unsupported (010) nanosheet comprising 6 cationic layers of m-Hf₀.₅Zr₀.₅O₂ (P21/c), alternating Hf/Zr layers, 1 substitution(s) of 2 F for one O per 27 Å² cell on each side by r2SCAN+rVV10 (remark: not checked against measurements) -> mean bond length of F bound to 2 cations (at the face with the lower vacuum level) 2.13 Å, mean Bader charge of F bound to 2 cations (at the face with the lower vacuum level) -0.75 e, mean bond length of O bound to 2 cations (at the face with the lower vacuum level) 1.97 Å, mean Bader charge of O bound to 2 cations (at the face with the lower vacuum level) -1.20 e, mean bond length of O bound to 3 cations (at the face with the lower vacuum level) 2.11 Å, mean Bader charge of O bound to 3 cations (at the face with the lower vacuum level) -1.31 e